{"compound": "fluorinated β-Ga2O3(010), with 11.6 F per nm²", "system": "top Ga atom (originally bonded to 3 F and 2 O) carrying 3 CH3 (the surface has 3 F fewer), 1.37 nm² cell", "method": "r2SCAN+rVV10", "remark": "a state may be metastable; the surface is metastable, as it has a lower form", "Bader charge of the Ga atom [e]": 1.41, "total Bader charge of the ligands [e]": -0.97, "outward displacement of the Ga atom [Å]": 2.77, "length of the Ga atom's shortest bond to the surface [Å]": 2.05, "number of the Ga atom's remaining bonds to the surface": 1}
{"compound": "GaF3(01-12) at its fivefold site", "system": "top Ga atom (originally bonded to 5 F) carrying 1 py (py = pyridine), 2.01 nm² cell", "method": "r2SCAN+rVV10", "Bader charge of the Ga atom [e]": 2.17, "total Bader charge of the ligands [e]": 0.23, "outward displacement of the Ga atom [Å]": 0.33, "length of the Ga atom's shortest bond to the surface [Å]": 1.89, "number of the Ga atom's remaining bonds to the surface": 5}
{"compound": "zinc-blende aluminum arsenide", "system": "Ga-for-Al substitution (GaAl)", "method": "DFT (r2SCAN)", "Bader charge of the Ga atom (defect charge 0) [e]": 0.79}
{"compound": "rhombohedral ordered PbZr0.5Ti0.5O3", "space_group": "No. 160", "system": "Ga-for-Zr substitution (GaZr)", "method": "DFT (r2SCAN)", "Bader charge of the Ga atom (defect charge +1) [e]": 1.98, "Bader charge of the Ga atom (defect charge -1) [e]": 1.99}
{"compound": "Zn2SnO4", "space_group": "P4122", "system": "Ga on Zn's site, on the 4a site with 6 O neighbours at a mean 2.13 Å", "method": "DFT (r2SCAN)", "Bader charge of the Ga atom (defect charge +1) [e]": 1.98}
{"compound": "bixbyite indium oxide", "space_group": "No. 206", "system": "Ga-for-In substitution (GaIn), on the 8a site with 6 O neighbours at a mean 2.18 Å", "method": "DFT (r2SCAN)", "remark": "this charge state isn't settled", "Bader charge of the Ga atom (defect charge +2) [e]": 1.99}